Calculated properties

Compound; Functional; Remark; Result
the reaction NH3* + O* → NH2* + OH* on Rh(211); harmonic transition-state theory on RPBE//rev-vdW-DF2; a lower minimum lies just before the saddle; "log10 of the forward rate coefficient in s⁻¹ per surface site at 200 °C, for unit coverages of the reactants 3.6; log10 of the forward rate coefficient in s⁻¹ per surface site at 300 °C, for unit coverages of the reactants 5.0; log10 of the forward rate coefficient in s⁻¹ per surface site at 400 °C, for unit coverages of the reactants 6.1"
dissociation of adsorbed CH3C(CH2)CHC(CH2)CH2 into adsorbed CH3C(CH)CHC(CH2)CH2 and H on Ru(10-15); harmonic transition-state theory on RPBE//rev-vdW-DF2; -; "lg(k_fwd/s⁻¹) at 200 °C 6.4; lg(k_fwd/s⁻¹) at 300 °C 7.6; lg(k_fwd/s⁻¹) at 400 °C 8.5; log₁₀(k_−1/s⁻¹), reverse step, per site with θ = 1 for each reacting adsorbate, T = 300 °C 9.0"
the reaction CHCHCHC* → CCHCHC* + H* on Mo(110); harmonic transition-state theory on rev-vdW-DF2; this method missed its lab check on barriers; "lg(k_fwd/s⁻¹) at 200 °C 7.4; lg(k_fwd/s⁻¹) at 300 °C 8.5; lg(k_fwd/s⁻¹) at 400 °C 9.2; log₁₀(k_−1/s⁻¹), reverse step, per site with θ = 1 for each reacting adsorbate, T = 300 °C 4.9"
dissociation of adsorbed SiH2Br into SiH2* and Br* on Si-terminated C54 TiSi2(111); harmonic transition-state theory on rev-vdW-DF2; this method missed its lab check on barriers; "lg(k_fwd/s⁻¹) at 200 °C 11.5; lg(k_fwd/s⁻¹) at 300 °C 11.6; lg(k_fwd/s⁻¹) at 400 °C 11.7; log₁₀(k_−1/s⁻¹), reverse step, per site with θ = 1 for each reacting adsorbate, T = 300 °C 10.6"
dissociation of adsorbed CH3CH(CH3)OH into adsorbed CH3CH(CH2)OH and H on Ir(111); harmonic transition-state theory on r²SCAN+rVV10//rev-vdW-DF2; the same calculation in rev-vdW-DF2 missed its lab check on barriers; "lg(k_fwd/s⁻¹) at 200 °C 7.0; lg(k_fwd/s⁻¹) at 300 °C 7.9; lg(k_fwd/s⁻¹) at 400 °C 8.5; log₁₀(k_−1/s⁻¹), reverse step, per site with θ = 1 for each reacting adsorbate, T = 300 °C 5.1; log10 of the reactive uptake coefficient per gas-surface collision at T = 300 °C -0.2"